Simulation summary

[r2SCAN meta-GGA] HfPdAs in P-62m, (10-10) surface, 17.2 Å film: mean distance to the nearest neighbour = 2.585 Å, distance between the film's outermost nuclei = 15.85 Å, shortest distance between two atoms = 2.461 Å
[r2SCAN meta-GGA] W₃Se₂Te₄ in P6̄m2, hexagonal, neutral tungsten monovacancy (next to 6 Se), supercell size: 36 atoms, reference: pure elements (remark: doubtful: it includes the strain energy of another functional's geometry): formation energy = 4.46 eV